According to HSE06 hybrid DFT, TaIrSi2 (Pmc21) has an E_f of -0.38 eV atom⁻¹. At the DFT (PBEsol) level, LaPdZn2Al (Imm2) (remark: without LO-TO splitting) shows a highest optical phonon frequency at Γ of 270 cm^-1.